Calculated properties

r²SCAN run on fluorite-type CoSi₂(111) slab (remark: on (111), nearest to Co) finished: r2SCAN H₂(g) dissociative chemisorption barrier = 0.52 eV, transition-state (TS) energy for H₂ splitting at the r2SCAN level = 0.52 eV
r²SCAN run on Sc₂MoO₆ [P321, No. 150], neutral O vacancy (remark: unsure) finished: change in net magnetic moment per vacancy = 0.00 μB
r2SCAN+rVV10 run on SiO₂(110) slab [Cmc2₁, No. 36] finished: ionization energy = 7.50 eV [experimental value: SiO2 (amorphous): ionisation energy = 9.4 eV]
r²SCAN run on Sr₂LaAl₂O₇(001) slab [I4/mmm, No. 139] finished: E_surf = 0.70 J/m^2
r²SCAN run on Ta₃Zn₂N₂ [P6₃/mmc, No. 194] finished: net magnetic moment μ = 0.00 μB/atom
r²SCAN run on Mg₄PtF₁₂ [P2₁2₁2, No. 18] finished: E_f = -3.10 eV/atom
r2SCAN+rVV10 run on K₂Sr₁₄Ge₃Te₉(123̄2) slab [R3, No. 146] (remark: perhaps lowered by a distortion) finished: E_surf = 0.65 J/m^2
r²SCAN run on AcTh2P3 [Immm] finished: density = 8.04 g cm⁻³, ΔE vs. competing phases = 30 meV atom⁻¹, atomisation energy per atom = 5.98 eV/atom, total DOS at the Fermi energy = 0.45 per eV per atom
r²SCAN run on Rb(As₄O₆)(BF₄) [F4̄3m, No. 216] finished: average volume per atom = 17.6 Å³/atom
r2SCAN+U run on LaBi₇Fe₆(BO₃)₁₄ [R3̄, No. 148] finished: average volume per atom = 11.1 Å³/atom
r²SCAN run on ScPt4In [Amm2] finished: density = 15.85 g cm⁻³, ΔE vs. competing phases = 66 meV atom⁻¹, atomisation energy per atom = 5.75 eV/atom, total DOS at the Fermi energy = 0.40 per eV per atom
r2SCAN+rVV10 run on BaZn₃Se₄ [P3₁21, No. 152] finished: density = 5.29 g cm⁻³, ΔE vs. competing phases = 44 meV atom⁻¹, atomisation energy per atom = 3.44 eV/atom
r²SCAN run on YCu₂(101̄1) slab [P6/mmm, No. 191] finished: electron work function = 3.51 eV
r²SCAN run on Ta3Co4Be7B [Fm-3m] finished: density = 9.36 g cm⁻³, ΔE vs. competing phases = 43 meV atom⁻¹, atomisation energy per atom = 5.35 eV/atom, total DOS at the Fermi energy = 0.31 per eV per atom
r²SCAN run on Li2CuSiS4 [Pmn21] finished: net magnetic moment μ = 0.00 μB/atom
the study of a defect (r2SCAN+rVV10, against HSE06's band edges, with one trapped carrier's self-interaction removed) run on Mg₂GeSeBrCl₃ [P3m1, No. 156], S substituting for Cl finished: defect formation energy for a midgap Fermi level, minimized over the allowed atomic chemical potentials = 0.19 eV
r²SCAN run on spinel Co₃S₄ finished: largest atomic magnetic moment = 2.00 μB, μ_0M_s = 0.00 T, E(lowest non-FM order) − E(FM) = -128 meV per magnetic atom
HSE06 run on PtGeTe [Pca2₁, No. 29] finished: theoretical bandgap = 0.35 eV
r²SCAN run on Li₃Ti₃Ta₅Co₈Si₈ [R3m, No. 160] finished: theoretical direct band gap = 1.36 eV
r²SCAN run on Ca2ZnAlO3(PO4) [P21], (111) surface finished: E_surf = 1.02 J/m^2
RPBE against the same mixture relaxed again run on Ta₄CN₃ [P6₃/mmc, No. 194], compare: mixture finished: energy above the competing-phase mixture (RPBE) = 55 meV atom⁻¹
r²SCAN run on NdTa₂₆C₂₇ [Fm3̄m, No. 225] (remark: 4f moments left out) finished: net magnetic moment μ = 0.00 μB/atom
BEEF-vdW, on RPBE's structures run on ZrZnSb₂(001) slab [Pmmn, No. 59], slab: large finished: H adsorption energy (BEEF-vdW) = 0.24 eV, BEEF-vdW-computed energy of adsorption for OH = 0.45 eV, hydrogen adsorption energy minus OH adsorption energy calculated with the BEEF-vdW functional = -0.21 eV
PBEsol run on Mg₃Pt₆HgGa₂ [I4/mmm, No. 139] finished: density = 14.35 g cm⁻³, total DOS at the Fermi energy = 0.22 per eV per atom